MgAl2B28 in P1 / HSE06 / energy of formation: -0.11 eV per atom
cotunnite-type CaF₂ (010) / r2SCAN / surface energy: 0.74 J/m² [expt.: CaF2 (Fm-3m): surface energy 0.45 J/m² (experimental)]
Y₃ScO₆ in Ia3̄, carriers: electrons / HSE06 / least vertical distance from the electrons' band to the next, near its edge, in HSE06, up to 5 eV: 0.64 eV
Cu₂Ga₂Te₃Se in C2 / HSE06 with spin-orbit coupling where it matters, at 300 K / density-of-states mass of the holes in HSE06: 0.53 mₑ